DFT results

According to PBEsol, Mg3Bi2 [Pn-3m, cubic] has a theoretical band gap of 0.00 eV. Measurements on Mg3Bi2 (amorphous) find a band gap of 0.15 eV (film). According to MACE-MPA-0 (machine-learned potential), ScSb5O12 [R-3m, rhombohedral] has a bulk modulus B_0 of 103 GPa. According to GFN1-xTB (tight binding), ordered InP0.25As0.75 [I-42m, tetragonal] has an aggregate compressional wave velocity V_P of 3.795 km s⁻¹, a S-wave velocity of the polycrystalline material of 1.740 km s⁻¹ and a Debye temperature (elastic) of 193.0 K. At the SCAN level, GaAlWO6 [P-421m] (remark: doubtful: it includes the strain energy of another functional's geometry) shows an E_form of -2.52 eV/atom.